We ran r2SCAN ΔSCF on Sb at the Ge position (Sb_Ge) in rutile GeO2 (charge +1, atom: Ge with 6 O at 1.85 to 1.91 Å, 2.9 Å from the defect) (remark: such values missed their lab check) and found that its Ge 2p XPS chemical shift relative to the defect-free host is 0.40 eV, its initial-state term of ΔEB(Ge 2p) (defective minus perfect crystal) is 0.41 eV and its final-state contribution to the Ge 2p core-level shift relative to the perfect crystal is -0.01 eV.
We ran PBEsol ΔSCF on HSE06 geometries on a Ge atom (bonded to 4 O at 1.72 to 1.75 Å; 5.0 Å into the amorphous GeO2 from the interface) in a stack of nitrogen-containing GeO2 on the (001) surface of germanium (remark: atoms' shifts narrowly missed their lab check; one small model of the interface; includes this model's interface dipole) and found that its Ge 2p chemical shift from the average binding energy in the bulk-like region of the elemental Ge is 1.92 eV, its Ge 2p binding energy shift without final-state screening, measured from the average line inside the germanium is 0.03 eV and its electronic relaxation contribution to the Ge 2p BE shift from the average over interior atoms of the germanium layer is 1.89 eV.